First-principles data

* bare β-Si3N4 (10-10) surface, surface Si atom (bonded to 3 N, and to Cl of the adsorbate; 0.4 Å above the adsorbate-free surface's top heavy atom; Si-N 1.71 to 1.72 Å, Si-adsorbate Cl 2.06 Å; one of 2 alike) beside reacted HfCl4 (split into Cl2Hf (on N and Si) and 2 × Cl (on Si)), coverage = 0.76/nm2: r2SCAN ΔSCF on r2SCAN+rVV10 geometries (remark: its lab check passed, but had no case like this; other products may be lower) core-level Si 2p3/2 binding energy (from the vacuum level of the adsorbate-free surface, calibrated to one measured line) 108.11 eV, core-level Si 2p3/2 binding-energy shift (relative to the substrate's own line) 0.72 eV, initial-state part of the Si 2p3/2 shift (relative to the substrate's own line) 0.62 eV, final-state (screening) part of the Si 2p3/2 shift (relative to the substrate's own line) 0.10 eV
* clean Si(100)-p(2×2) with buckled dimers, surface Si atom (bonded to 3 Si, and to N of the adsorbate; 0.2 Å below the adsorbate-free surface's top heavy atom) beside the adsorbed product of the step SiMe3(NMe2) → SiMe3* + NMe2*, coverage = 0.85/nm2: r2SCAN ΔSCF on r2SCAN+rVV10 geometries (remark: its lab check passed, but had no case like this; the product may have lower forms) core-level Si 2p3/2 binding energy (from the vacuum level of the adsorbate-free surface, calibrated to one measured line) 104.69 eV, core-level Si 2p3/2 binding-energy shift (relative to the substrate's own line) 0.44 eV, initial-state part of the Si 2p3/2 shift (relative to the substrate's own line) 0.16 eV, final-state (screening) part of the Si 2p3/2 shift (relative to the substrate's own line) 0.28 eV